DFT results

Compound  Case  Functional  Remark  Quadrupole coupling C_Q of ²H [MHz]  Field-gradient asymmetry η
amorphous InGaZnO4 of low density (5.53 g/cm³)  H atom (neighbours In at 1.91 Å (which has 5 O), In at 1.96 Å (5 O); nearest O at 2.85 and 2.86 Å) at an O vacancy holding one H (charge +1; as H on metal; the missing O was bonded to 2 In and 1 Zn; nearest metals In at 2.1 Å, In at 2.1 Å, Zn at 2.7 Å, Zn at 3.6 Å and Zn at 3.6 Å)  HSE06 on r²SCAN geometries  such values missed their lab check, which had only other elements; a learned potential made the glass  0.061  0.13